La<sub>3</sub>AgAl<sub>3</sub>Ge<sub>2</sub> (P31m, No. 157), neutral Ag on the Al site (Ag<sub>Al</sub>), 27-atom cell, from the pure elements
functional: DFT-PBEsol
defect formation energy: 0.11 eV

InAl<sub>3</sub>P<sub>4</sub> (P-4m2, No. 115)
functional: DD-RSH-CAM
calculated widest gap near the Fermi level: 2.380 eV
calculated gap between filled and empty levels: 2.380 eV

SrCuSF (P4/nmm), (100) surface, 9.7 Å film
functional: DFT (r2SCAN)
surface energy: 0.71 J/m2

ZrS<sub>2</sub>I<sub>2</sub> (P-1, No. 2)
functional: r2SCAN+D3(BJ)
calculated band gap: 1.47 eV